Computed values

Crystal & Symmetry & Method & Result \\
\hline
CaAl2SiO6 & C2, no. 5 & r2SCAN meta-GGA & volume per atom 10.5 Å³ per atom \\
FrHPo & Amm2, no. 38 & r²SCAN+rVV10 & bare Drude plasma energy 3.67 eV; minimum unscreened plasma energy over polarizations 0.42 eV; ħω of the lowest plasmon 3.13 eV; interband threshold energy E_ib 3.50 eV; above-plasmon transparency window width 0.37 eV; opaque-surface solar absorptance α_sol 62 % \\
Na2BaMnI6 & R3, no. 146 & HSE06 hybrid DFT & calculated VBM–CBM gap 4.38 eV \\
Mn4RhS8 & C2/m, no. 12 & r2SCAN meta-GGA & ρλ along the worst axis 404 ×10⁻¹⁶ Ω m² \\